Computed values

When a neutral lithium interstitial in Li4RhH4 in I4/m, tetragonal (36-atom supercell) is calculated with PBEsol, the density of states within about 0.4 eV of the Fermi energy is 0.146 states/eV per atom.